Calculated properties

| crystal | system | functional | remark | stable charge across the gap of orthorhombic Hf0.5Zr0.5O2 [e] |
|---|---|---|---|---|
| zirconium on the silicon site near the interface of o-Hf0.5Zr0.5O2(100) on a-SiO2 | interface 1, depth 2.0 Å into a-SiO2, 4 oxygen neighbors | r2SCAN | one site in one model; shallow levels aren't counted | 0.00 |